{"formula": "a-InGaZnO4 (low density, 5.24 g/cc)", "case": "O atom (bonded to 1 In, 1 Ga and 2 Zn; 3.03 Å from the defect) at an O vacancy (charge 0; the missing O was bonded to 1 In, 1 Ga and 2 Zn; nearest metals Ga at 1.5 Å, In at 1.9 Å, Zn at 2.4 Å, Zn at 2.5 Å and Zn at 3.6 Å)", "xc": "r²SCAN", "remark": "not checked against measurements; a learned potential made the glass; with the core hole its sign may differ", "O 1s BE shift (initial state only) vs. mean O BE of the defect-free film [eV]": 0.12, "initial-state O 1s core-level binding energy shift relative to the same atom in the defect-free structure [eV]": 0.07}